Computed values

formula	system	method	remark	result
CH3 adsorbate on the CoAl(110) slab with mixed Al–Co termination and a pre-existing adlayer of 3.3 CH2CHCH2 units per nm²	periodic surface cell of 0.91 square nanometres	optB88-vdW//rev-vdW-DF2	the same calculation in rev-vdW-DF2 missed its lab check on clean surfaces	energy of adsorption (negative = exothermic) -2.20 eV; weakening of adsorption relative to the clean surface (positive if weaker) -0.02 eV
H2 adsorbed on Si-terminated PtSi(011) (axes b < a < c) precovered with 5.1 H per nm²	1.58 nm² cell	RPBE//rev-vdW-DF2	the same calculation in rev-vdW-DF2 missed its lab check on clean surfaces	energy of adsorption (negative = exothermic) 0.02 eV
Rh(C2H4)2(acac) adsorbed on Rh(211) precovered with 1.7 acac per nm²	1.78 nm² cell, acac: acetylacetonate	optB88-vdW//rev-vdW-DF2	the same calculation in rev-vdW-DF2 missed its lab check on clean surfaces	energy of adsorption (negative = exothermic) -1.61 eV
SnCl4 on the fully Si–H terminated Si(111) surface	undissociated, 0.87 molecules/nm²	rev-vdW-DF2//r²SCAN+rVV10	not checked against measurements	adsorption energy, defined as E(adsorbate/surface) − E(surface) − E(free adsorbate) -0.33 eV
Co(iPr-amd)2 adsorbed on Si-terminated CoSi2(111) precovered with 6.1 Co per nm²	1.49 nm² cell, iPr-amd: N,N'-diisopropylacetamidinate	r²SCAN+rVV10//rev-vdW-DF2	the same calculation in rev-vdW-DF2 missed its lab check on clean surfaces; the program warned about an electronic state; may be bound too weakly, as this method favours another spin	energy of adsorption (negative = exothermic) -3.23 eV
N2H4 on aminated monoclinic HfO2(001) bearing 3.8 nm⁻² bridging NH2 and 3.8 nm⁻² bridging OH	undissociated, 0.95 molecules/nm²	ωB97M-V//r²SCAN+rVV10	not checked against measurements; the surface is metastable, as it has a lower form	adsorption energy, defined as E(adsorbate/surface) − E(surface) − E(free adsorbate) -1.19 eV
GaMe3 adsorbed on bare InAs(110)	coverage 0.64 per nm², intact	ωB97M-V//r²SCAN+rVV10	the same calculation in r2SCAN+rVV10 missed its lab check	adsorption energy, defined as E(adsorbate/surface) − E(surface) − E(free adsorbate) -1.03 eV
dicobalt hexacarbonyl tert-butylacetylene adsorbed on bare GaAs(110)	undissociated, 0.74 molecules/nm²	HSE06-D3//r²SCAN+rVV10	the same calculation in r2SCAN+rVV10 missed its lab check	adsorption energy, defined as E(adsorbate/surface) − E(surface) − E(free adsorbate) -1.03 eV
adsorbed NH3 on Ir(211) with preadsorbed NH at 9.1 per nm²	periodic surface cell of 1.09 square nanometres	rev-vdW-DF2	this method missed its lab check on clean surfaces	energy of adsorption (negative = exothermic) -0.91 eV; weakening of adsorption relative to the clean surface (positive if weaker) 0.55 eV
CO on OH/H-terminated GaN(10-10), one OH per top Ga and one H per top N	undissociated, 1.01 molecules/nm²	rev-vdW-DF2//r²SCAN+rVV10	not checked against measurements; at best metastable, as a reacted form is lower in r2SCAN+rVV10	adsorption energy, defined as E(adsorbate/surface) − E(surface) − E(free adsorbate) -0.18 eV
pyridine adsorbed on Ge(111), with one H on each top Ge atom	undissociated, 0.80 molecules/nm²	rev-vdW-DF2//r²SCAN+rVV10	not checked against measurements	adsorption energy, defined as E(adsorbate/surface) − E(surface) − E(free adsorbate) -0.29 eV
AlH2(N(CH3)2) adsorbed on Al/Cu-terminated η2-CuAl(001) (axes b < c < a)	-	RPBE//rev-vdW-DF2	the same calculation in rev-vdW-DF2 missed its lab check	energy of adsorption (negative = exothermic) -1.61 eV; E_f (vs. Al(s), CH4(g), NH3(g), H2(g)) 1.16 eV
CoCp2 adsorbed on fluorinated monoclinic ZrO2(-111), with 18.0 F per nm²	undissociated, 0.75 molecules/nm²	HSE06-D3//r²SCAN+rVV10	not checked against measurements; the gap nearly closes, so it's sensitive to the cell and method; the surface is metastable, as it has a lower form; a bond of the surface opens	adsorption energy, defined as E(adsorbate/surface) − E(surface) − E(free adsorbate) -1.18 eV
GeH4 on 4H-SiC(0001) terminated by one H atom per surface Si atom	undissociated, 1.02 molecules/nm²	RPBE-D3//r²SCAN+rVV10	not checked against measurements	adsorption energy, defined as E(adsorbate/surface) − E(surface) − E(free adsorbate) -0.16 eV
MoCl5 adsorbed on the clean In0.5Ga0.5As(110) surface	undissociated, 0.69 molecules/nm²	rev-vdW-DF2//r²SCAN+rVV10	the same calculation in r2SCAN+rVV10 missed its lab check; partly dissociated, with a bond stretched by over 18%; the alloy is an ordered stand-in	adsorption energy, defined as E(adsorbate/surface) − E(surface) − E(free adsorbate) -1.61 eV
SiMe3Cl adsorbed on a free monolayer of MoSe2	coverage 0.66 per nm², intact	rev-vdW-DF2//r²SCAN+rVV10	not checked against measurements	adsorption energy, defined as E(adsorbate/surface) − E(surface) − E(free adsorbate) -0.35 eV